Simulation summary

| crystal | system | method | Bader charge of the Mg atom [e] | total Bader charge of the ligands [e] | outward displacement of the Mg atom [Å] | length of the Mg atom's shortest bond to the surface [Å] | number of the Mg atom's remaining bonds to the surface |
|---|---|---|---|---|---|---|---|
| MgCl2(10-14) surface | top Mg atom (originally bonded to 5 Cl) carrying 1 dmae (the surface has 1 Cl fewer; dmae = 2-dimethylaminoethoxide), 1.56 nm² cell | r²SCAN+rVV10 | 1.74 | -0.88 | 0.28 | 2.43 | 4 |